At the HSE level, CaPtAs (space group P$\bar{6}$m2) (remark: doubtful) shows a DOS near E$_F$ (about ±0.4 eV) of 0.291 states/eV per atom.
According to rev-vdW-DF2, the point defect Sb$_\text{Ge}$ in YPdZnGe$_2$ (space group I$\bar{4}$m2) (1 in 10) has a DOS near E$_F$ (about ±0.4 eV) of 0.246 states/eV per atom.
According to r²SCAN, the point defect Ni$_\text{S}$ (site 2 of 3) in pentavanadium octasulfide (V$_5$S$_8$) (space group C2/m) (1 in 16) (remark: doubtful) has a DOS near E$_F$ (about ±0.4 eV) of 0.483 states/eV per atom, a near-E$_F$ spin polarization of 57.81 %, a total magnetization of the cell of 12.75 μB and a max. atomic spin moment m$_s$ of 1.877 μB.
At the GGA-PBEsol level, the neutral point defect V$_\text{Nb}$ (next to 10 Nb and 4 Ti) in TiNb$_2$Mo$_3$ (space group Cmm2) (24-atom cell) shows a DOS near E$_F$ (about ±0.4 eV) of 0.924 states/eV per atom.
According to HSE, a neutral Cu interstitial in Li2ScMnS4 (space group P2/m) (32-atom cell) has a DOS near E$_F$ (about ±0.4 eV) of 0.149 states/eV per atom, a near-E$_F$ spin polarization of 99.70 %, a total magnetization of the cell of 17 μB and a max. atomic spin moment m$_s$ of 4.333 μB.
At the EV93 level, HfNbNi$_2$Si$_4$ (space group P4mm) shows a DOS near E$_F$ (about ±0.4 eV) of 0.549 states/eV per atom and a near-E$_F$ spin polarization of -5.83 %.
According to HISS, the neutral point defect Si$_\text{P}$ in Ca$_2$Cu$_4$Si$_3$P (space group P4mm) (40-atom cell) has a DOS near E$_F$ (about ±0.4 eV) of 0.203 states/eV per atom.
At the GGA-PBEsol level, ZrNbTiGe$_2$ (space group Cmmm) shows a DOS near E$_F$ (about ±0.4 eV) of 0.642 states/eV per atom and a Zr$_2$TiGe$_2$–Nb$_2$TiGe$_2$ mixing energy (P4/mbm endmembers as reference) of 3.216 meV atom⁻¹.
At the HLE17 level, Ti$_2$VCN$_2$ (space group I4/mmm) shows a DOS near E$_F$ (about ±0.4 eV) of 0.492 states/eV per atom.
According to HSE, the neutral point defect V$_\text{Cu}$ in Sr$_2$Cu$_3$Al$_6$ (space group P31m) (33-atom cell) has a DOS near E$_F$ (about ±0.4 eV) of 0.352 states/eV per atom.
According to GGA-PBEsol, the point defect Hf$_\text{Cr}$ in cubic Laves phase TiCr$_2$ (1 in 16) has a DOS near E$_F$ (about ±0.4 eV) of 0.783 states/eV per atom.
At the GGA-PBEsol level, the neutral point defect Pt$_\text{Ru}$ (next to 5 Pt and 7 Ru) in Ru$_5$Pt$_3$ (space group Cmm2) (32-atom cell) shows a DOS near E$_F$ (about ±0.4 eV) of 1.191 states/eV per atom.